First-principles data

Task: estimate the SevenNet-l3i5 (machine-learned potential) result for Fe2Mn5Ni7 (P4/mmm).
Answer: volume 12.0 Å³ per atom

Task: estimate the HSE06+D3 result for SSeSi (Pm).
Answer: theoretical smallest direct gap 3.788 eV and energy relative to the Pbcm order with 33% unlike pairs 0.948 meV/atom

Q: What does DFT-PBEsol give for AgAuTi (I4mm)?
A: The energy of formation is -0.26 eV per atom.

Q: What does HSE06+D3(BJ) give for NbS2Se4W2 (P3m1) (remark: doubtful: it includes the strain energy of another functional's geometry)?
A: The energy of formation is -0.81 eV per atom.

Task: estimate the PET-OMAD-S (machine-learned potential) result for Hg5S3Se2 (Cm) (+0.8% uniaxial strain along [010]).
Answer: energy relative to the unstrained cell 0.229 meV/atom and uniaxial stress, positive in tension 0.337 GPa

Task: estimate the MS1 result for C2TiZr2 (Immm) (+1% biaxial strain in the (001) plane).
Answer: theoretical band gap 0.00 eV

Task: estimate the DFT (LDA) result for NOSb (I2_12_12_1).
Answer: mean electron mass 0.42 electron masses

Task: estimate the DFT-HSE06 result for InGa3As2Sb2 (Pmm2).
Answer: theoretical smallest direct gap 0.347 eV